DFT results

* MoO2F2 + SiH3 → MoO2F + SiH3F (abstraction, gas phase): r2SCAN-D4//ωB97X-D3(BJ) (remark: the same calculation in ωB97M-V missed its lab check on activation energies; a far lower saddle may exist) activation enthalpy at 298 K (from separated reactants, doublet path) -10.4 kJ/mol
* gas-phase reaction Al(CH3)2Cl + HCl → Al(CH3)Cl2 + CH4: ωB97M-V//ωB97X-D3(BJ) (remark: this method missed its lab check on activation energies) activation enthalpy at 298 K (from separated reactants, singlet path) 7.1 kJ/mol
* gas-phase reaction HfCp2Cl2 + Si(OH)2(OSiH3)2 → Hf(OSi(OH)(OSiH3)2)Cp2Cl + HCl, second reactant: a molecular model of a geminal silanol; surface modeled: silica: r2SCAN-D4//ωB97X-D3(BJ) (remark: not checked against measurements; the saddle lies below the separated products) activation enthalpy at 298 K (from separated reactants, singlet path) -14.8 kJ/mol
* gas-phase reaction Ta(NtBu)(NMe2)3 + H2 → Ta(NtBu)H(NMe2)2 + HNMe2: CCSD(T)//PBE0-D3(BJ) (remark: not checked against measurements) activation enthalpy at 298 K (one step, from separated reactants) 108.1 kJ/mol
* gas-phase reaction SeH(vinyl) → Se + C2H4: PBE0-D3(BJ) (remark: not checked against measurements; the products need a change of spin) activation enthalpy at 298 K (one step) 170.4 kJ/mol, activation entropy at 298 K and 1 bar (one step) 2 J/(mol K)
* gas-phase reaction BH2(OEt) → BH + EtOH: r2SCAN-D4//PBE0-D3(BJ) (remark: not checked against measurements; the saddle lies below the separated products) activation enthalpy at 298 K (one step) 450.7 kJ/mol
* gas-phase formation of BHCl2 and SiHCl3 from BCl3 and SiH2Cl2 via ligand exchange: ωB97M-V//ωB97X-D3(BJ) (remark: not checked against measurements) activation enthalpy at 298 K (from separated reactants, singlet path) 93.4 kJ/mol
* gas-phase reaction HfCpCl3 + SiH(OSiH3)3 → HfHCpCl2 + SiCl(OSiH3)3, second reactant: a molecular model of a hydride; surface modeled: silica: r2SCAN-D4//ωB97X-D3(BJ) (remark: not checked against measurements; the saddle lies below the separated products; another of the model's groups binds in the highest saddle, which may lie too low) activation enthalpy at 298 K (from separated reactants, singlet path) 68.9 kJ/mol